First-principles data

r2SCAN predicts that orthorhombic Ba2Cu5Ga4 (Fmmm) has an interband ε2 (0.5 eV) of 39, an interband ε2 (0.75 eV) of 24, an interband ε2 (1 eV) of 26, an interband ε2 (1.25 eV) of 26, an interband ε2 (1.5 eV) of 23 and an interband ε2 (2 eV) of 17.
r2SCAN predicts that monoclinic Sr2Ga2Si (C2/m) (remark: metallic, and in good metals electrons carry most of the heat) has a bulk over shear modulus of 1.38, a longitudinal sound speed of 4.51 km/s, a transverse sound speed of 2.74 km/s, a mean sound speed of 3.03 km/s, a Debye temperature of 302 K and a minimum lattice thermal conductivity of 0.62 W/(m K).
r2SCAN+U predicts that BiCr2IrO8 (Cmmm) has a volume of 11.0 Å³/atom.
r2SCAN predicts that orthorhombic GdFeB4 (Pbam) has a field gradient Vzz (Gd) of -3.73 ×10²¹ V/m², a field gradient's asymmetry (Gd) of 0.05, a quadrupole coupling size (Gd) of 114 MHz, a highest NQR line (Gd) of 57.3 MHz, a field gradient Vzz (Fe) of -1.20 ×10²¹ V/m² and a field gradient's asymmetry (Fe) of 0.29.
r2SCAN gives orthorhombic Ti3RuO8 (Immm) a bulk over shear modulus of 2.21, a longitudinal sound speed of 8.89 km/s, a transverse sound speed of 4.72 km/s, a mean sound speed of 5.28 km/s, a Debye temperature of 718 K and a minimum lattice thermal conductivity of 2.1 W/(m K).
r2SCAN predicts that tetragonal BaSr2CaNi (P4/mmm) has a nearest neighbours (Sr–Ni) of 3.00 Å, a nearest neighbours (Ba–Ni) of 3.03 Å and a nearest neighbours (Ba–Ca) of 4.25 Å.
r2SCAN predicts that Ti2NbCu2Zn2 (C2/m) has a plasma frequency of 2.74 eV, a rms Fermi velocity of 2.76 ×10⁵ m/s, a resistivity times mean free path of 19.8 ×10⁻¹⁶ Ω m², a lowest plasma frequency of 1.83 eV, a highest plasma frequency of 3.15 eV and a resistivity times mean free path along best axis of 14.8 ×10⁻¹⁶ Ω m².
r2SCAN+rVV10 gives Ag3CdCl8 (C2/m) a volume of 23.9 Å³/atom.